Calculated properties

| Crystal | Space group | System | Theory | Result | measured |
|---|---|---|---|---|---|
| Ga2Te3 | C2/m | no spin | r²SCAN+rVV10 | energy of formation -0.34 eV per atom | Ga2Te3 (F-43m): formation enthalpy = -199 kJ/mol, or -0.4125 eV/atom (298 K, calorimetry) |
| CaCuSeF | P4/nmm | - | r2SCAN | shear modulus 34 GPa; Young's modulus 89 GPa | - |
| SrTa3Au | P4/nmm | - | r2SCAN | volume 22.9 Å³ per atom | - |
| Mn4GaSb | P-6m2 | - | r2SCAN | shear modulus 37 GPa; Young's modulus 96 GPa | - |